Calculated properties

At the HSE06 (relaxed in HSE06) level, missing oxygen atom in amorphous In-Ga-Zn oxide with In, Ga and Zn in the atomic ratio 1:2:1 (171-atom supercell, sample 2, E_F at the CBM, referenced to ½O2) (remark: a learned potential made the glass; not checked against measurements) shows a formation energy of the energetically most favourable site, charge 0 of 2.52 eV. At the ωB97M-V//r2SCAN+rVV10 level, the reaction Zr(NMe2)4 → Zr(NMe2)3* + NMe2* (Zr(NMe2)4 = tetrakis(dimethylamido)zirconium) on amorphous Al2O3 with 7.2 OH/nm² (surface cell area 1.11 nm²) (remark: not checked against measurements; one patch of a glass that a learned potential made; other bonds change too; the slab has a lower form) shows an adsorbed-product state energy with respect to the isolated reactants (with annealing of the surface) of -1.54 eV. According to HSE06 ΔSCF on r2SCAN geometries, the O atom (of those within 4 Å) whose 1s level changes most at interstitial H (charge -1) in InGaZnO4 (amorphous, quench rate = 270 K/ps) (remark: not checked against measurements; a learned potential made the glass; some sites aren't minima in HSE06; some sites include a lasting rearrangement of the glass; most sites probably have a lower form) has an O 1s binding energy shift scatter (1σ, 32 sites) of 0.41 eV. At the DFT (r2SCAN) level, an O atom (bonded to 3 In; 3.59 Å from the defect) at interstitial H (charge +1; as a hydroxyl; nearest metals Zn at 2.7 Å, In at 2.7 Å, In at 2.9 Å, Zn at 3.0 Å and In at 3.2 Å) in amorphous InZnO_x (In/Zn = 2/1) (remark: such values missed their lab check; a learned potential made the glass) shows a ¹⁷O quadrupolar coupling constant C_Q of 3.45 MHz and an EFG tensor asymmetry of 0.80. According to hybrid DFT (HSE06), polar HfO2 (Pca2_1, No. 29) with 12.5% overall cation-site Al occupancy built up by successively filling adjacent cation layers parallel to the bc plane and 3.12% of the O positions left empty to compensate (mechanically free, Hf28Al4O62 cell, monodomain, long axis as 1, polarization as 3, sign of P taken from the fluorite reference) (remark: not checked against measurements; the polar phase is strongly distorted; uncertain, as one strain is very soft) has a d33 of -11.2 pm/V, a d31 of -29.3 pm/V, a d32 of 0.4 pm/V, a d15 of -22.7 pm/V and a d24 of 0.6 pm/V. At the DFT (r2SCAN) level, a Zn atom (bonded to 4 O at 1.93 to 2.04 Å) in amorphous InZnO_x (In/Zn = 5/1) (pristine, quenched model 1) (remark: such values missed their lab check; a learned potential made the glass; the sign means little, as η is near 1) shows a ⁶⁷Zn C_Q of 23.4 MHz and an EFG tensor asymmetry of 0.94. According to DFT (PBEsol), the band of the C-Si stretch of SiH3 bonded to C (mixed with the motion of the slab's own bonds; one mode per cell) at the reacting site after the step SiH4(g) → SiH3* + H* (at two bonded surface atoms (bare Si and bare C)) on (11-20)-oriented 4H-SiC with hydrogen surface termination outside the reaction site (1.1 nm² surface cell) (remark: not checked against measurements; the product may have lower forms) has an infrared intensity I_⊥ (per cell, field perpendicular to the surface plane) of 5.0 km/mol. At the a mean-field microkinetic model on r2SCAN+rVV10//rev-vdW-DF2 (worse than guessing on published processes) level, thermal ALD of iridium films on Ir(211) from IrF6, with SiH4 as the second reactant (doses: 10 Pa for 2 s then 100 Pa for 10 s, with 5 s purges) (remark: this model missed its lab check; every site acts as a step edge in the model; some by-products' volatility is assumed; self-limited growth) shows a net number of Ir atoms deposited per unit area per cycle at 100 °C of 3.7 atoms/nm², a net number of Ir atoms deposited per unit area per cycle at 200 °C of 3.5 atoms/nm² and a net number of Ir atoms deposited per unit area per cycle at 300 °C of 9.2 atoms/nm². At the rev-vdW-DF2 level, CH3CHCH2 adsorbed on an aluminum-terminated γ-TiAl(110) slab (remark: this method missed its lab check) shows an E_ads (negative if bound) of -0.41 eV and a formation energy referenced to gas-phase CH4 and H2 of 2.43 eV. According to DFT (r2SCAN), N_O in amorphous In-Ga-Zn-O (In:Ga:Zn = 1:3:2) (at an O position whose bonds measured 1.86 and 1.89 Å to Ga and 2.19 Å to In before the defect was introduced) (remark: a learned potential made the glass; not checked against measurements, and a related check on crystals missed; one site in one model) has a reaction energy E_r for occupying the vacant O site from ½N2 (charge state going from 0 to -1, electron chemical potential at the CBM, negative if downhill) of -0.62 eV and a reaction energy E_r for occupying the vacant O site from ½N2 (charge state going from +2 to -1, electron chemical potential at the CBM, negative if downhill) of -0.93 eV. According to PBEsol on HSE06 geometries, interstitial H next to interstitial O in hexagonal La2O3 (P-3m1) (charge 0, spin 1/2, about Cs symmetry, nucleus: La with 7 O at 2.30 to 3.00 Å and 1 H at 2.70 Å, 2.54 Å from the atom with the most spin, mean of 2 alike) (remark: this charge is never the stable one; the isotropic part lacks core polarization) has an isotropic part of the ¹³⁹La hyperfine tensor of -18.1 MHz and a ¹³⁹La dipolar hyperfine term A_dip (A∥ = A_iso + 2A_dip) of -0.43 MHz. According to B3LYP-D4/C-PCM, HF2⁻ attack on a NbO(OH)2-ONbO(OH)2 cluster representing Nb2O5 with Nb–O bond rupture in aqueous medium (extra explicit waters: 3, etchant: 1 M, path: new group binds to the metal first) (remark: this method missed its lab check; the metal has fewer neighbors than in many solids, so may react far more easily than its film; the metal may hold too few waters; ωB97M-V's barriers on metals are below measured ones; forms with a further bridge, which can be much lower, were left out) has a Gibbs free energy increase at 25 °C between the two points that define the ωB97M-V barrier of 36.8 kJ/mol.